{"formula": "Al2Cu", "sg": "P-3m1, #164", "case": "neutral carbon interstitial defect (C_i), simulation box of 27 atoms", "xc": "PBEsol", "largest displacement of a host atom [Å]": 0.109}
{"formula": "Ba2TiTaO6", "sg": "P4/mmm, #123", "case": "neutral interstitial oxygen (O_i), simulation box of 30 atoms", "xc": "PBEsol", "largest displacement of a host atom [Å]": 1.026}
{"formula": "Pb2ZrTiO6", "sg": "P4mm", "case": "neutral Ti interstitial, 30-atom cell", "xc": "PBE", "largest displacement of a host atom [Å]": 1.470}
{"formula": "SnGeSi", "sg": "P3m1", "case": "neutral O interstitial, 24-atom cell", "xc": "r2SCAN", "largest displacement of a host atom [Å]": 0.523}
{"formula": "Si3CO8", "sg": "C2", "case": "neutral O vacancy (site 2 of 4), 24-atom cell", "xc": "PBEsol", "largest displacement of a host atom [Å]": 0.643}
{"formula": "ordered Sn0.25Si0.75", "sg": "P3m1, #156", "case": "neutral interstitial tin (Sn_i), simulation box of 36 atoms", "xc": "PBE", "largest displacement of a host atom [Å]": 3.023}
{"formula": "wurtzite GeC", "sg": "P63mc", "case": "neutral H interstitial, 48-atom cell", "xc": "PBE", "largest displacement of a host atom [Å]": 0.449}
{"formula": "ordered Hf0.5Ti0.5Ge0.5Si1.5", "sg": "C2, #5", "case": "neutral boron interstitial defect (B_i), simulation box of 36 atoms", "xc": "PBEsol", "largest displacement of a host atom [Å]": 0.307}
{"formula": "KCuH3", "sg": "I4/mcm, #140", "case": "neutral carbon interstitial defect (C_i), simulation box of 30 atoms", "xc": "r2SCAN", "largest displacement of a host atom [Å]": 1.548}
{"formula": "ScIn4GaN6", "sg": "C2/m, #12", "case": "neutral interstitial nitrogen (N_i), simulation box of 24 atoms", "xc": "PBEsol", "largest displacement of a host atom [Å]": 0.719}
{"formula": "ordered W0.5Mo0.5Ge0.75Si1.25", "sg": "Pm, #6", "case": "neutral hydrogen interstitial defect (H_i), simulation box of 24 atoms", "xc": "PBEsol", "largest displacement of a host atom [Å]": 0.170}
{"formula": "ordered Si0.75Ge0.25O2", "sg": "C2, #5", "case": "neutral oxygen vacancy defect (Vac_O) (site 2 of 4), simulation box of 24 atoms", "xc": "PBE", "remark": "doubtful", "largest displacement of a host atom [Å]": 0.900}
{"formula": "InAl2P3", "sg": "P3m1", "case": "neutral P interstitial, 24-atom cell", "xc": "PBE", "largest displacement of a host atom [Å]": 0.935}
{"formula": "MgGeO3", "sg": "R32", "case": "neutral O interstitial, 40-atom cell", "xc": "PBEsol", "largest displacement of a host atom [Å]": 0.703}
{"formula": "InP", "case": "neutral lithium interstitial defect (Li_i), simulation box of 32 atoms", "xc": "PBEsol", "largest displacement of a host atom [Å]": 0.071}
{"formula": "ordered Ge1.5Si1.5N4", "sg": "C2, #5", "case": "neutral oxygen interstitial defect (O_i), simulation box of 28 atoms", "xc": "PBE", "largest displacement of a host atom [Å]": 0.537}
{"formula": "Ta", "sg": "Im-3m", "case": "neutral Ta interstitial, 32-atom cell", "xc": "r2SCAN", "largest displacement of a host atom [Å]": 0.595}
{"formula": "spinel CdAl2S4", "sg": "Fd-3m", "case": "neutral Al interstitial, 28-atom cell", "xc": "LDA", "largest displacement of a host atom [Å]": 1.730}
{"formula": "GeSi5", "sg": "Imm2, #44", "case": "neutral interstitial germanium (Ge_i), simulation box of 30 atoms", "xc": "r2SCAN", "largest displacement of a host atom [Å]": 0.174}
{"formula": "Na6SbBi", "sg": "P-6m2, #187", "case": "neutral oxygen interstitial defect (O_i), simulation box of 24 atoms", "xc": "PBEsol", "largest displacement of a host atom [Å]": 1.190}
{"formula": "cubic ZnS", "case": "neutral interstitial zinc (Zn_i), simulation box of 32 atoms", "xc": "PBE", "largest displacement of a host atom [Å]": 0.224}
{"formula": "W2S3Se", "sg": "P3m1", "case": "neutral O interstitial, 36-atom cell", "xc": "PBE+D3(BJ)", "largest displacement of a host atom [Å]": 1.637}
{"formula": "CSi3", "sg": "P-4m2, #115", "case": "neutral silicon vacancy defect (Vac_Si) (next to 2 C), simulation box of 32 atoms", "xc": "PBEsol", "largest displacement of a host atom [Å]": 0.522}
{"formula": "ordered LiTa0.5Nb0.5O3", "sg": "R3, #146", "case": "neutral hydrogen interstitial defect (H_i), simulation box of 40 atoms", "xc": "PBE", "largest displacement of a host atom [Å]": 0.282}